First-principles data

| Compound | Symmetry | System | Theory | Remark | D(E) averaged from about 0.2 eV below to about 0.2 eV above EF [states/eV per atom] |
|---|---|---|---|---|---|
| Ca2Ni | #62 | (010) facet, thickness t = 5.9 Å | HSE12s | doubtful | 0.472 |
| Ru3RhPt2 | P3m1 | (11-20) surface, 5.4 Å film | DFT-PBEsol | - | 1.653 |